Rb2AgCl3 (1 0 1) surface (Pnma), Rb-terminated, with Cl, Cl and Cl beneath, from the bulk band edges
functional: HSE
IP: 5.56 eV

CdIn4P4Se (R3m), (01-120) surface, ending in CdIn4P4Se over CdIn4P4Se, from the bulk band edges
functional: r2SCAN+rVV10
IP: 5.40 eV

SmCuO2 (R-3m), (01-12) surface, ending in O over SmCu, from the bulk band edges
functional: HSE
remark: 4f levels left out
IP: 5.43 eV

Mg4ZnO5 (C2/m), (101) surface, ending in Mg4ZnO5 over Mg4ZnO5, from the bulk band edges
functional: r²SCAN
IP: 5.23 eV

MgGeP2 (I-42d), (110) surface, ending in P over MgGe, from the bulk band edges
functional: r²SCAN
IP: 5.52 eV

Cu2Sc2O5 (1 0 0) surface (Pna21), O-terminated, with Cu, Sc and O beneath, from the bulk band edges
functional: HSE
IP: 6.69 eV

Ba3SnP3 (P21/c), (010) surface, ending in Sn over P, from the bulk band edges
functional: r2SCAN+rVV10
IP: 3.63 eV

nickel(II) metavanadate (1 1 -1) surface (C2/c), O-terminated, with V beneath, from the bulk band edges
functional: r2SCAN+U
IP: 8.65 eV

orthorhombic perovskite ferrous titanate (1 1 0) surface, Fe-terminated, with O and O beneath, from the bulk band edges
functional: r2SCAN+U
IP: 5.69 eV

HoFeO3 (Pnma), (001) surface, ending in 2 O over O, from the bulk band edges
functional: r2SCAN+U
remark: 4f levels left out
IP: 5.98 eV

NaMo6Cl13 (0 1 -1) surface (P-1), terminated by Na (out of NaCl), with Cl (out of NaCl) and Cl beneath, from the bulk band edges
functional: HSE
IP: 6.87 eV

Ba4MnGa2S6F4 (0 0 1) surface (Cmce), terminated by half a plane of F, with Ga beneath, from the bulk band edges
functional: HSE
IP: 5.84 eV

Bi2Ge2O7 (0 0 1) surface (C2/m), terminated by half a plane of Bi, with 3 O beneath, from the bulk band edges
functional: r²SCAN
IP: 4.10 eV

Ba3CaSi2 (1 1 0) surface (Ibam), terminated by half a plane of Ba, with Ba beneath, from the bulk band edges
functional: HSE
IP: 2.04 eV

strontium closo-dodecaborate (11-20) surface (P31c), terminated by H (out of BH2), with H (out of BH), H, B (out of BH), BH, B, BH (out of BH2) and BH beneath, from the bulk band edges
functional: HSE
IP: 8.58 eV

Ag3TaTe2Se2 (1 0 0) surface (Cmm2), Te-terminated, with half a plane of Ag and AgTaSe2 beneath, from the bulk band edges
functional: HSE
IP: 5.97 eV

BaSrAg2P2 (10-11) surface (P-3m1), terminated by half a plane of Sr, with Ag beneath, from the bulk band edges
functional: HSE
IP: 2.35 eV

SrGeOSe2 (0 0 1) surface (P212121), Se-terminated, with Sr beneath, from the bulk band edges
functional: r²SCAN
IP: 5.58 eV

zinc diazide (1 0 0) surface (C2), N-terminated, with N, N and Zn beneath, from the bulk band edges
functional: HSE
IP: 8.82 eV

caesium selenocyanate (1 0 0) surface (Pnma), Se-terminated, with C (out of CsC), N, Cs (out of CsC) and Se beneath, from the bulk band edges
functional: r2SCAN+rVV10
IP: 6.78 eV

MgZnZrO4 (1 1 0) surface (Imma), terminated by half a plane of Zn, with MgZrO4 beneath, from the bulk band edges
functional: r²SCAN
IP: 5.95 eV

LaY3Se6 (0 0 1) surface (P21/m), terminated by half a plane of Y, with Se beneath, from the bulk band edges
functional: r2SCAN+rVV10
IP: 4.83 eV

half-Heusler TiPtGe (1 0 0) surface (F-43m), terminated by half a plane of Pt, with TiGe beneath, from the bulk band edges
functional: r²SCAN
IP: 4.79 eV

luzonite-type In3GaAs4 (P-43m), (100) surface, ending in half a plane of In over 2 As, from the bulk band edges
functional: r2SCAN+rVV10
IP: 4.69 eV